| Compound | Symmetry | System | Method | Remark | Highest-frequency Γ mode without LO–TO splitting [cm-1] |
|---|---|---|---|---|---|
| Ag2HgGeS2Te2 | C2 | uniaxial [010] strain of -3% | GGA-PBEsol | without LO-TO splitting | 348 |
| Ta-W compound Ta2W | P4/nmm | - | EAM (force field) | without LO-TO splitting | 163 |
| Na2MgSnSe4 (sodium magnesium tin selenide) | I-4 | - | r²SCAN | without LO-TO splitting | 296 |
| SrZnAsI | R-3m | constrained to the CaZnAsI lattice | r²SCAN+D3(BJ) | without LO-TO splitting | 221 |
| Cs2SnBrCl3I2 | Fmm2 | (100) in-plane biaxial strain of +3%, no out-of-plane cell relaxation | GGA-PBEsol | without LO-TO splitting | 270 |
| RuAsS | P21/c | constrained to the RuAsSe lattice | r²SCAN | without LO-TO splitting | 387 |
| MgPb3SeTe3 | R3m | - | r²SCAN | without LO-TO splitting | 281 |
| CrS (chromium sulfide) | P63/mmc | - | r²SCAN | not the ground state; doubtful; without LO-TO splitting | 274 |
| Sr2ZrFeO6 (strontium zirconium iron oxide) | Fm-3m | - | GGA-PBEsol | doubtful; without LO-TO splitting | 816 |
| MgSe (magnesium selenide) | R3m | uniaxial [1-100] strain of -0.8% | PET-MAD-S 1.6+D3(BJ) (machine-learned potential) | without LO-TO splitting | 325 |
| MgCd3Te4 | P3m1 | - | GGA-PBEsol | without LO-TO splitting | 256 |
| CsOsF6 | R-3m | - | HISS | without LO-TO splitting | 715 |
| tetragonal YSi2 | - | uniaxial [100] strain of +1.5% | GGA-PBEsol | without LO-TO splitting | 441 |
| SrAl2TiO6 (strontium aluminum titanium oxide) | R-3 | - | rigid-ion Morse (force field) | without LO-TO splitting | 792 |
| Au-Cu compound Au3Cu | Pm-3m | (110) biaxial strain, ε = -2% | PET-MAD-S 1.6 (machine-learned potential) | without LO-TO splitting | 163 |
| In2Ga3AsBi4 | R3m | - | GGA-PBEsol | without LO-TO splitting | 199 |